Calculations on the TiSi$_2$(131) surface step SiH$_3$N(CH$_3$)$_2$(ad) → SiH$_2$N(CH$_3$)$_2$(ad) + H(ad) (Strukturbericht C54, Si/Ti-terminated, cell edges a < b < c) with r2SCAN+rVV10//rev-vdW-DF2 (remark: not checked against measurements) yield an energy of reaction with all species adsorbed separately of -0.73 eV. With optB88-vdW//rev-vdW-DF2, we obtain for MoO$_2$(C$_2$H$_5$)F* + H* -> MoO$_2$F* + C$_2$H$_6$* on Mo (110) (remark: this method puts whole depositions too far uphill) an energy of reaction with all species adsorbed separately of 0.18 eV. With RPBE//rev-vdW-DF2, we obtain for *CH$_2$C → *CH$_2$ + *C on RhSi(011) (MnP type, Si-terminated, cell axes b < a < c) (remark: not checked against measurements) an energy of reaction with all species adsorbed separately of 1.07 eV. With HSE06-D3(BJ)//r2SCAN+rVV10, we obtain for the reaction H(g) + H* → H2(g) (abstraction by a radical) at a surface Si atom on H-terminated Si(111) (cell cross-section 1.15 nm² parallel to the surface) (remark: not checked against measurements) an energy of the separated products relative to the separated reactants of -1.10 eV, a reaction energy from separated reactants to adsorbed products, before desorption of -1.15 eV and a product desorption energy of 0.05 eV. With HSE06-D3(BJ)//r2SCAN+rVV10 with a ωB97M-V cluster correction, we obtain for the etch step (*Ge)2GeCl2 → the surface without it + GeCl2(g) (GeCl2 leaving; once the site has reacted with 1 Cl2) on Si0.5Ge0.5(100)-(2×1), with one Cl on each dimer atom (at a site where one Ge atom starts bonded to Cl at 2.14, Cl at 2.25, Ge at 2.43, Ge at 2.53 Å, 1.22 nm² cell) (remark: r2SCAN+rVV10 missed its lab check on desorption; includes the strain of a crowded layer; one random arrangement of the alloy) a ΔE to the separated products of 0.96 eV and an E$_{des}$ of the gaseous product of 0.38 eV. Calculations on the reaction Mo(PhEt)2 → Mo(PhEt)* + PhEt* (Mo(PhEt)2 = bis(ethylbenzene)molybdenum) at a full inhibitor layer of trimethoxy(propyl)silane (bound by Si(nPr)(OMe)3 → SiC5H13O2* + CH3O*; 1.7 per nm²), less one molecule per cell, on bare (100) face of TiN (cell footprint 1.78 nm²) with rev-vdW-DF2//r2SCAN+rVV10 (remark: not checked against measurements; its electronic state is in doubt) yield a reaction energy to the adsorbed products, relative to the separated reactants of -0.83 eV. With RPBE//rev-vdW-DF2, we obtain for the reaction AlH3* + CuCl* → AlH3Cl* + Cu* on Cu(111) (remark: this method puts whole depositions too far uphill) an energy of reaction with all species adsorbed separately of -0.57 eV. Calculations on the reaction Si-CH3 + H2O → Si-OH + CH4 of one molecule with one Si-CH3 bond in a-SiCN:H with 39 at.% H (modeled as Si$_{36}$N$_{22}$C$_{28}$H$_{54}$) (for one typical 1.87 Å bond joining the target Si (neighbors: 1 H, 3 C) to the leaving C (neighbors: 3 H, 1 Si, angles to this bond 105°, 113° and 114°)) with r2SCAN+rVV10 (remark: this method missed its lab check on reaction energies; the glass is a bond-switching model) yield an energy of reaction (referenced to the free gas and pristine glass, with the byproduct desorbed to the gas phase, negative when favorable) of -1.27 eV. Calculations on CHCHCHCHCH* formation from adsorbed cyclopentadienyl on W(110) with r2SCAN+rVV10//rev-vdW-DF2 (remark: not checked against measurements) yield an energy of reaction with all species adsorbed separately of -0.90 eV. Calculations on the reaction MoO2Cl2 → MoO2Cl* + Cl* at a full inhibitor layer of bis(dimethylamino)dimethylsilane (bound by SiMe2(NMe2)2 → SiC6H17N2* + ½ H2; 1.2 per nm²) on bare Pt(111) (1.67 nm² cell) with rev-vdW-DF2//r2SCAN+rVV10 (remark: not checked against measurements) yield a reaction energy to the adsorbed products, relative to the separated reactants of -1.99 eV. Calculations on the reaction SiHCl* → SiH* + Cl* on Rh(211) with r2SCAN+rVV10//rev-vdW-DF2 (remark: not checked against measurements; the slab's lower magnetic state isn't used) yield an energy of reaction with all species adsorbed separately of -1.31 eV. Calculations on AlH$_3$* + CuI* → AlH$_3$I* + Cu* on θ-CuAl$_2$(001) (Al termination) with optB88-vdW//rev-vdW-DF2 (remark: this method puts whole depositions too far uphill; the surface itself rearranges) yield an energy of reaction with all species adsorbed separately of 0.10 eV. Calculations on the reaction Ru(cymene)* + O* → Ru(cyclo[C(C(CH3)2)CHCHC(CH3)CHCH])* + OH* on Ru(10-11) (cymene: p-cymene) with RPBE//rev-vdW-DF2 (remark: this method puts whole depositions too far uphill) yield an energy of reaction with all species adsorbed separately of 0.78 eV. Calculations on the Langmuir–Hinshelwood reaction between Al(N(CH$_3$)$_2$)3* and TiF$_4$* giving Al(N(CH$_3$)$_2$)3F* and TiF$_3$* on an Al-terminated γ-TiAl(110) slab with rev-vdW-DF2 (remark: this method puts whole depositions too far uphill) yield an energy of reaction with all species adsorbed separately of 0.64 eV. Calculations on the H-transfer step from adsorbed CH$_3$CH$_2$CH$_3$ to the Co(0001) surface, CH$_3$CH$_2$CH$_3$* → CH$_3$CH$_2$CH$_2$* + H* with r2SCAN+rVV10//rev-vdW-DF2 (remark: not checked against measurements) yield an energy of reaction with all species adsorbed separately of -0.18 eV. Calculations on the reaction Mo(C6H6)2* → Mo(C6H6)* + C6H6* on Si-terminated Mo3Si(110) with optB88-vdW//rev-vdW-DF2 (remark: this method puts whole depositions too far uphill) yield an energy of reaction with all species adsorbed separately of -2.18 eV. With rev-vdW-DF2//r2SCAN+rVV10, we obtain for the reaction Ti(NMe2)4 → TiC8H24N4(H)* (in which the surface's O-H bond parts, with what it took from the surface in brackets; Ti(NMe2)4 = tetrakis(dimethylamido)titanium) on amorphous Al$_2$O$_3$ film surface with an areal OH density of 7.2/nm² (cell footprint 1.11 nm²) (remark: not checked against measurements; one patch of a glass that a learned potential made; the slab has a lower form) a reaction energy to the adsorbed products, relative to the separated reactants of -1.87 eV. Calculations on the elementary step cyclo[C(CHCH$_3$)CHCHCHCH]_ads → cyclo[C(CHCH$_2$)CHCHCHCH]_ads + H_ads at the Al-terminated RuAl(100) surface with optB88-vdW//rev-vdW-DF2 (remark: not checked against measurements) yield an energy of reaction with all species adsorbed separately of 0.41 eV. With optB88-vdW//rev-vdW-DF2, we obtain for the reaction CH* → C* + H* on Al/Ir-terminated IrAl(110) (remark: not checked against measurements) an energy of reaction with all species adsorbed separately of 0.33 eV. Calculations on the reaction Si-OH + H2O → Si-OH + H2O of one molecule with one Si-OH bond in OH-containing amorphous SiO$_2$ (OH/Si molar ratio 1/6, cell composition Si$_{36}$O$_{75}$H$_6$) (for one reaction site picked to give a low-energy transition state, where O joining 1 H and 1 Si at 114° is displaced from Si bonded to 4 O, breaking a 1.62 Å bond) with r2SCAN+rVV10 (remark: this method missed its lab check on reaction energies; the glass is a bond-switching model; an exchange, so it measures only a rearrangement of the glass) yield an energy of reaction (referenced to the free gas and pristine glass, with the byproduct desorbed to the gas phase, negative when favorable) of -0.05 eV. Calculations on the step ScBr* + H* → Sc* + HBr* on the Al/Sc-terminated Al$_3$Sc(111) surface with rev-vdW-DF2 (remark: this method puts whole depositions too far uphill) yield an energy of reaction with all species adsorbed separately of 2.81 eV. With RPBE//rev-vdW-DF2, we obtain for the reaction Ta((CH3)3CNH)(NH)* → Ta((CH3)3CNH)N* + H* on N-terminated ε-TaN(10-11) (remark: this method puts whole depositions too far uphill) an energy of reaction with all species adsorbed separately of -0.52 eV. Calculations on the reaction O-H* + MoO2Br2 → O-MoOBr2(OH)* on amorphous WO3 with 4.1 OH per nm² (a model of tungsten's native oxide) (1.46 nm² cell) with ωB97M-V//r2SCAN+rVV10 (remark: not checked against measurements; includes a surface proton's move; one patch of a glass that a learned potential made) yield a ΔE$_{rxn}$ (separated reactants → adsorbed products, surface annealed) of -0.51 eV. With optB88-vdW//r2SCAN+rVV10, we obtain for the reaction Mo(PhEt)(PhEt·H)* + H2 → Mo(PhEt·H)(H2)* + PhEt (with the co-reactant's H-H bond parted) on amorphous SiO2 with 4.1 OH per nm², carrying the product of O-H* + Mo(PhEt)2 → O-Mo(PhEt)(PhEt·H)* (cell footprint 1.45 nm²) (remark: not checked against measurements; one patch of a glass that a learned potential made; the precursor's own reaction is doubtful; the slab has a lower form) an energy of the separated products relative to the separated reactants, with surface annealing of 1.58 eV.